Calculated properties

Q: What does r2SCAN give for YIn2N3 (space group #164)?
A: The elastic stiffness c33 is 330.9 GPa, the elastic stiffness c44 is 83.05 GPa, the Poisson's ratio (Hill) is 0.269, the isotropic aggregate VP is 6.377 km s⁻¹, the shear sound speed (polycrystalline) is 3.587 km s⁻¹ and the elastic Debye temperature θD is 501.8 K.

Task: estimate the PBE result for AgScF4 (space group #166).
Answer: elastic stiffness c33 97.17 GPa, elastic stiffness c44 14.46 GPa, Poisson's ratio (Hill) 0.386, isotropic aggregate VP 4.530 km s⁻¹, shear sound speed (polycrystalline) 1.952 km s⁻¹ and elastic Debye temperature θD 274.5 K